Computed values

| Compound | Symmetry | System | Theory | Remark | Result |
|---|---|---|---|---|---|
| delafossite PtCoO2 | - | - | SCAN | - | V/N 10.1 Å^3/atom |
| Nb4Co5Ir3 | P2/m | - | DFT (PBEsol) | doubtful | maximum spin magnetic moment on a single atom 0.286 Bohr magnetons |
| rhombohedral MgCdZn3S5 | R3m | - | hybrid DFT (HSE06) | - | V/N 21.5 Å^3/atom |
| RbCaSbBr6 | P312 | - | DFT (PBEsol) | without LO-TO splitting | highest-frequency Γ mode without LO–TO splitting 214 cm-1 |
| tetragonal Rb5AgO2Te | P4/mmm | - | DFT (PBEsol) | - | electron effective mass 0.48 m0 |
| tetragonal Sc3Ag2Zn | P4/mmm | - | hybrid DFT (HSE06) | - | lowest q = 0 optical phonon frequency ν_opt (minus sign if imaginary) 81.55 cm-1 |
| hexagonal ThTl2F6 | P-62m | - | DFT (r2SCAN) | - | electron effective mass 0.58 m0 |
| orthorhombic Cs2MgI3Cl | Immm | - | r2SCAN+D4 | - | computed energy band gap 3.85 eV |
| tetragonal TiTaCu | P4/nmm | - | DFT-LDA | - | average DOS within approximately ±0.2 eV of the Fermi level 0.949 states/eV per atom |
| tetragonal Nb3Sc2Zn | P4/mmm | - | PET-OMat-S (machine-learned potential) | - | ΔHf 0.10 eV/atom |
| Ag2Ge | P-1 | - | hybrid DFT (HSE06) | - | computed energy band gap 0.00 eV |
| tetragonal Zr6Zn2AlIn3 | I4mm | lattice parameters set to Ti6Zn2AlIn3 values | DFT (r2SCAN) | without LO-TO splitting | highest-frequency Γ mode without LO–TO splitting 337 cm-1 |
| CaAl4As4Se | R3m | - | hybrid DFT (HSE06) | - | computed energy band gap 1.90 eV |
| orthorhombic Pd3Zn | Pmmm | lattice parameters set to Rh3Zn values | DFT (PBEsol) | - | EPC constant λ 0.199; electron mean free path λ (300 K) 15.82 nm |
| tetragonal TaTiGe | I4/mmm | - | DFT (PBEsol) | - | computed energy band gap 0.00 eV |
| orthorhombic Al3In2As5 | Imm2 | - | DFT (r2SCAN) | - | lowest q = 0 optical phonon frequency ν_opt (minus sign if imaginary) 52.85 cm-1 |